Crystal	Symmetry	Theory	Remark	top zone-centre optical mode [cm-1]
Mg2IrSi2	P4/mbm, no. 127	GGA-PBEsol	without LO-TO splitting	467
LaZnSi	I-4m2, no. 119	MACE-MPA-0 (machine-learned potential)	without LO-TO splitting	388
HfNb2IrO8	Cmmm, no. 65	GGA-PBEsol	without LO-TO splitting	754
Ba2PtAl2	R-3m, no. 166	GGA-PBEsol	without LO-TO splitting	338
Li2TeF6	P-31m	r²SCAN	without LO-TO splitting	522
TiIrCoSi	F-43m, no. 216	GGA-PBEsol	not the ground state; without LO-TO splitting	296
Ta3MnRu2	P4/mmm	GGA-PBEsol	without LO-TO splitting	257
NiSiSe	Pca21, no. 29	PET-OMat-S (machine-learned potential)	without LO-TO splitting	366
Pt4Pd5Ge4	I4/m, no. 87	GGA-PBEsol	without LO-TO splitting	233
TaCuGe	Pnma, no. 62	PET-OMAD-S (machine-learned potential)	without LO-TO splitting	268
Co3PdNi2	P4/mmm	GGA-PBEsol	without LO-TO splitting	270
TiFe2Co5	I4/mmm, no. 139	EAM (force field)	without LO-TO splitting	324
Ti6AuGa5	Immm, no. 71	GGA-PBEsol	without LO-TO splitting	288
TiMo2Al2	P4/mbm, no. 127	GGA-PBEsol	without LO-TO splitting	501
BaTiV2O8	P-3m1, no. 164	SevenNet-0 (machine-learned potential)	without LO-TO splitting	941
ordered Sc0.5In0.5N	Pmma, no. 51	MACE-MPA-0 (machine-learned potential)	without LO-TO splitting	538
HfTaSi	P4/nmm, no. 129	GGA-PBEsol	without LO-TO splitting	369
HfZrGa2	I-4m2	GGA-PBEsol	without LO-TO splitting	259
Sc5TiAs6	C2/m, no. 12	GGA-PBEsol	without LO-TO splitting	281
ScBi2SbTe6	Pm, no. 6	PET-OMAD-S+D3(BJ) (machine-learned potential)	without LO-TO splitting	225
Y2RuF2	I4/mmm, no. 139	PET-MAD-S 1.6 (machine-learned potential)	without LO-TO splitting	415
Y5RhPd4	P4/mmm, no. 123	PET-OMat-S (machine-learned potential)	without LO-TO splitting	190
Y6Zn5Al	Cmmm, no. 65	GGA-PBEsol	without LO-TO splitting	250
CuGa2AsTe2	I-4m2	PET-MAD-S 1.6 (machine-learned potential)	without LO-TO splitting	246
CsRb2LaF6	C2/m	PET-MAD-S 1.6 (machine-learned potential)	without LO-TO splitting	414
SnSi6C	Cm, no. 8	PET-OMat-S (machine-learned potential)	without LO-TO splitting	721
LaCoAs2	P4/nmm, no. 129	GGA-PBEsol	without LO-TO splitting	273
ScZnSn	Pnma, no. 62	GGA-PBEsol	without LO-TO splitting	222
TiNiZnIn	F-43m, no. 216	WC	without LO-TO splitting	220
ordered TaW4.5Mo0.5	P-3m1, no. 164	PET-MAD-S 1.6 (machine-learned potential)	without LO-TO splitting	211
Zr6Ti12O	R-3m, no. 166	GGA-PBEsol	without LO-TO splitting	500
Hg2Zn2S3Se	Cm, no. 8	Stillinger-Weber (force field)	without LO-TO splitting	426